{"formula": "dissociative attachment process e + RuBr3 → Br + RuBr2⁻ in the gas phase", "xc": "ωB97M-V//ωB97X-D3(BJ)", "remark": "not checked against measurements", "minimum energy thermochemically required for the reaction at 0 K [eV]": -1.13}
{"formula": "aqueous equilibrium [MoO2(HPO4)(OH)(H2O)2]⁻ ⇌ [MoO2(PO4)(OH)(H2O)]²⁻ + H2O + H⁺", "case": "ligand, in any protonation state: phosphate", "xc": "ωB97M-V/SMD//B3LYP-D4 with 12 explicit outer waters plus a DLPNO-CCSD(T) correction found without them", "remark": "the same calculation in ωB97M-V/SMD missed its lab check; the method's mean absolute error on like measurements is 1.9 log units", "acid ionization constant (pK_a) at 25 °C": 6.8}